First-principles data

At the HSE06 level, vacant O site in low-density amorphous InGaZnO₄ (mass density 5.24 g/cm³) (N = 168 atoms, sample 1, EF − E_CBM = 0, with respect to ½O₂) (remark: a learned potential made the glass; not checked against measurements; corrected for the glass's own relaxation) shows a sum of the lowest formation energy and the long-range migration barrier, charge +2 of 4.14 eV.